Simulation summary

* FeRhAl2 (Fm-3m): r2SCAN (remark: doubtful) density of states within about 0.2 eV of the Fermi energy 0.433 states/eV per atom
* Mn6IrNi (P-6m2): r2SCAN density of states within about 0.2 eV of the Fermi energy 0.758 states/eV per atom
* HfSnSe$_{2}$Te$_{2}$, free-standing 2D crystal, +2.4% biaxial strain in its plane: PBE (remark: doubtful) density of states within about 0.2 eV of the Fermi energy 0.223 states/eV per atom
* ZrMoCN (P3m1, No. 156), -1.5% uniaxial strain along [0001]: r2SCAN+rVV10 density of states within about 0.2 eV of the Fermi energy 0.637 states/eV per atom, avg. Fermi velocity v$_{F}$ 3.182 10⁵ m/s
* ordered W$_{0.5}$Mo$_{0.5}$ (Cmmm, No. 65), +2% biaxial strain in the (010) plane: PW91 density of states within about 0.2 eV of the Fermi energy 0.565 states/eV per atom, avg. Fermi velocity v$_{F}$ 7.524 10⁵ m/s
* CuSnO$_{2}$ (P4mm, No. 99): LDA (remark: doubtful) density of states within about 0.2 eV of the Fermi energy 0.386 states/eV per atom
* AgCu$_{5}$Sn$_{2}$ (Pm, No. 6), +1% biaxial strain in the (001) plane: PBEsol density of states within about 0.2 eV of the Fermi energy 0.270 states/eV per atom
* TiSi (Cmmm, No. 65), +1.5% biaxial strain in the (010) plane: PBEsol density of states within about 0.2 eV of the Fermi energy 0.520 states/eV per atom, E$_{strained}$ − E$_{unstrained}$ 3.551 meV atom⁻¹, average in-plane normal stress (+ tensile, − compressive) 2.582 GPa